Compound  Space group  System  Theory  Remark  Result  observed
tetragonal O3PbTi  P4mm, tetragonal  under uniaxial strain of -1.5% in the [110] direction  PBE  -  directionally averaged hole effective mass (harmonic mean) 0.597 m_e; strain energy per atom 1.708 meV atom⁻¹; σ_uniaxial (tensile > 0) -2.577 GPa  -
HfO2  Pca21  -2% uniaxial strain along [100]  PBEsol  -  directionally averaged hole effective mass (harmonic mean) 1.852 m_e; strain energy per atom 4.849 meV atom⁻¹; σ_uniaxial (tensile > 0) -7.015 GPa  -
O2Ti  P6222, hexagonal  -  PBE  doubtful  directionally averaged hole effective mass (harmonic mean) 1.694 m_e  O2Ti (anatase, I41/amd): hole mass = 0.8 m_e
SrGa2Se4  Cccm  +2.4% biaxial strain in the (010) plane  r2SCAN  -  directionally averaged hole effective mass (harmonic mean) 0.719 m_e; strain energy per atom 7.739 meV atom⁻¹; mean in-plane normal stress in the tension-positive convention 1.884 GPa  -